Computed values

| Crystal | Symmetry | Case | Functional | Result |
|---|---|---|---|---|
| FeNi2Te4 | C2/m | +1% biaxial strain in the (100) plane | PBEsol | density of electronic states g(E) within roughly 0.2 eV on either side of the Fermi level 0.813 states/eV per atom; spin polarization near the Fermi level -13.94 %; largest on-site spin moment 0.573 μ_B; strain energy 1.722 meV per atom; avg. in-plane stress (+ = tension) 1.460 GPa |
| CuAl2-type dimolybdenum boride | - | - | mBEEF | density of electronic states g(E) within roughly 0.2 eV on either side of the Fermi level 0.651 states/eV per atom |
| Nb2Ag | Cmmm | - | LDA | density of electronic states g(E) within roughly 0.2 eV on either side of the Fermi level 0.912 states/eV per atom |
| TaCu5 | P-62m | - | r2SCAN | density of electronic states g(E) within roughly 0.2 eV on either side of the Fermi level 0.399 states/eV per atom; relative energy vs. the P4/mmm polymorph 31.34 meV per atom |
| IrPdGe | P4/nmm | -1% (100) biaxial strain | PBEsol | density of electronic states g(E) within roughly 0.2 eV on either side of the Fermi level 0.707 states/eV per atom; strain energy 2.497 meV per atom; avg. in-plane stress (+ = tension) -2.491 GPa |
| AgCu | R-3m | +0.75% uniaxial strain along [0001] | r2SCAN | density of electronic states g(E) within roughly 0.2 eV on either side of the Fermi level 0.272 states/eV per atom; mean Fermi velocity ⟨vF⟩ 12.86 10⁵ m/s; strain energy 0.287 meV per atom; uniaxial stress (+ tensile, − compressive) 1.298 GPa |
| cubic BaFeO3 | Pm-3m | -1.2% [001] uniaxial strain | r2SCAN | density of electronic states g(E) within roughly 0.2 eV on either side of the Fermi level 0.132 states/eV per atom; spin polarization near the Fermi level 67.99 %; largest on-site spin moment 3.449 μ_B; strain energy 0.922 meV per atom; uniaxial stress (+ tensile, − compressive) -2.103 GPa |
| Sr2PtPd3Ga4 | P-4m2 | - | AM05 | density of electronic states g(E) within roughly 0.2 eV on either side of the Fermi level 0.577 states/eV per atom |